Simulation summary

[harmonic transition-state theory on optB88-vdW//rev-vdW-DF2] AlH2(Cp)* → AlH2* + (Cp)* on Al/Ru-terminated RuAl(110) (remark: the same calculation in rev-vdW-DF2 missed its lab check on barriers; only an estimate, as no saddle converged; further bonds break past the saddle): log10 of the reverse rate constant in s⁻¹ at 300 °C, per site at unit coverages = 8.6, log10 of the reactive uptake coefficient per gas-surface collision at T = 300 °C = 0.0
[rev-vdW-DF2] reaction Ru(CH3)Cp(CO)2* → Ru(cyclo[CCHCHCHCH])(CH3)(CO)2* + H* on Ru(0001) precovered with 7.5 NH per nm², slab area 1.59 × 10⁻¹⁴ cm² per cell (remark: the layer has a lower arrangement that the search missed): stretched C-H bond length in the TS geometry (bond breaking) = 1.48 Å, ν‡ (magnitude of the imaginary frequency, fixed slab) = 808 1/cm, net adsorbate charge at the transition state from Bader analysis = -1.21 e, ZPVE correction to the forward barrier height = -0.15 eV
[RPBE//r2SCAN+rVV10] solid GaF3 (space group R-3c), etch reaction GaF3(s) + NMe3(g) → GaF3(NMe3)(g) (remark: only r2SCAN+rVV10 has a lab check's verdict): overall reaction energy per removed atom = -0.21 eV
[DD-PBE0 on HSE06 geometries] tetragonal hafnium silicate (space group No. 141), Al-Si pair (AlSi–SiHf), charge 0, spin 1/2, about C1 symmetry, nucleus: O with 1 Si at 1.64 Å and 1 Hf at 2.12 Å, 2.18 Å from the atom with the most spin (remark: a lower, rearranged state exists): isotropic hyperfine parameter a for ¹⁷O = -90.5 MHz, electron–nuclear dipolar coupling constant T for ¹⁷O (A∥ = A_iso + 2T) = -71.8 MHz, electric quadrupole interaction constant eQV_zz/h of O-17 = 6.90 MHz, atomic spin population (Voronoi partitioning) = 0.435 electrons